Computed values

When AuRh4Nb5 (No. 123) is calculated with r2SCAN, the L* is 83, the color coordinate a* is -1, the colour coordinate b* is 4 and the C* (CIELAB color) is 4.